First-principles data

At the DFT (PBE) level, a (0001) slab of beta-moly disilicide (#180) (11.0 Å thick film) shows an electron work function of 4.18 eV. When MoSi2 (I4/mmm) is measured, the work function is 4.73 eV.
At the HSE06@PBE level, a (010) slab of Li2PdO2 (#71) (3.8 Å thick film) shows an IP of 5.16 eV.
At the DFT-LDA level, a nanosheet of MnBiInTe4 (#160) (1-layer) (remark: doubtful) shows an electron work function of 5.15 eV.
At the vdW-DF-cx level, a Si_Al center (4-fold site) in BaAl4 (#139) (dopant: Si, 2.08%) shows an electronic density of states near the Fermi level (within about 0.4 eV) of 0.279 states/eV per atom.